Simulation summary

[hybrid DFT (HSE06)] ordered Mg0.25Zn0.75S0.75Te0.25 (P3m1, trigonal), neutral antisite tellurium on the sulfur sublattice (Te_S) (site 3 of 6), 48-atom simulation cell, with respect to the elemental phases (remark: doubtful: it includes the strain energy of another functional's geometry): formation energy = 0.82 eV
[hybrid DFT (HSE06)] ordered Ag3In0.5Al0.5 (R-3, rhombohedral): density of states within about 0.4 eV of the Fermi level = 0.234 states/eV per atom
[hybrid DFT (HSE06)] MoO12RuSr4Ti2 (I4/mmm, tetragonal): shear modulus (Hill average) = 103.9 GPa, Young's modulus (Hill average) = 262.3 GPa, highest zone-centre vibration of the computed cell = 821.5 cm⁻¹, Poisson's ratio (Hill average) = 0.262, longitudinal speed of sound in a polycrystal = 7.477 km/s, transverse speed of sound in a polycrystal = 4.245 km/s
[hybrid DFT (HSE06)] Al6CoNi2Ru3 (Amm2, orthorhombic), gold incorporated on the ruthenium sublattice (Au_Ru) (next to 8 Al, 2 Co, 1 Ni and 3 Ru), 1-in-6 replacement: density of states within about 0.4 eV of the Fermi level = 0.202 states/eV per atom
[r²SCAN+D3(BJ)] Hf6In2N (Fm-3m, cubic), neutral hafnium vacancy defect (Vac_Hf), 36-atom simulation cell, with respect to the elemental phases: formation energy = 2.19 eV
[DFT (r2SCAN)] ordered W0.5Mo0.5GeSi (010) (Amm2, orthorhombic), 4.6 Å thick film: mean distance to the nearest neighbour = 2.526 Å, distance between the film's outermost nuclei = 3.051 Å, shortest distance between two atoms = 2.473 Å
[hybrid DFT (HSE06)] La2Co3Ir (R-3m): density of states within about 0.4 eV of the Fermi level = 0.556 states/eV per atom, highest zone-centre vibration of the computed cell = 228.0 cm⁻¹
[rev-vdW-DF2] WMo3Se3Te5 (P3m1), Sb substituting for Se (site 2 of 3), 1 in 9: lattice constant a = 3.466 Å, lattice constant c = 27.11 Å, mean distance from the doped site to its 3 nearest neighbours = 2.746 Å, change in volume per atom = 0.088 %
[PET-MAD-S 1.6 (machine-learned potential)] SrPdGa2 (R-3m): formation energy = -0.65 eV/atom
[DFT (r2SCAN)] Ca2FeP2Ru3Si2 (C2, monoclinic): mean distance from Fe to its 4 nearest neighbours = 2.270 Å, mean distance from Ru to its 4 nearest neighbours = 2.334 Å
[HSEsol] YAu2GaAl (P4/nmm): density of states within about 0.4 eV of the Fermi level = 0.369 states/eV per atom
[DFT-PBEsol] CdSe5Sn4 (001) (I4/mmm, tetragonal), 14.7 Å thick film: surface energy = 0.29 J/m2
[hybrid DFT (HSE06)] CoAg3Cu2 (P3m1), (11-20) surface, 4.1 Å film: spin polarisation near the Fermi level = -6.34 %, largest spin moment on one atom = 2.071 μB
[hybrid DFT (HSE06)] CaLaN4 (C2), Hf substituting for Ca, 1 in 4: density of states within about 0.4 eV of the Fermi level = 0.377 states/eV per atom
[N12] Fe3Ge (Fm-3m), Cd substituting for Fe (next to 8 Fe), 1 in 24: density of states within about 0.4 eV of the Fermi level = 1.027 states/eV per atom, spin polarisation near the Fermi level = -9.34 %, net spin moment of the cell = 36.63 μB, largest spin moment on one atom = 2.467 μB
[hybrid DFT (HSE06)] MgZn2O3 (P-3m1), (11-20) surface, 4.5 Å film: electron affinity = 4.05 eV